DFT results

Within r²SCAN, Eu3Ga4Si2 (P-62m) is found to have an energy of formation of -0.66 eV/atom.
SnFeCsS4 (Cm) was studied in r²SCAN+rVV10, where its energy of formation equals -0.72 eV/atom.